compound; case; method; remark; surface stress along the cell's 2.90 Å edge (positive if tensile) [N/m]; surface stress perpendicular to the cell's 2.90 Å edge (positive if tensile) [N/m]; magnitude of the shear surface stress along the cell's 2.90 Å edge [N/m]
(-201) slab in vacuum with 6 cation layers cleaved from bulk θ-Al₂O₃ (space group C2/m); Miller indices referred to a 11.8 × 2.9 × 5.6 Å cell, clean surface; r2SCAN+rVV10; not checked against measurements; -4.00; -1.57; 0.00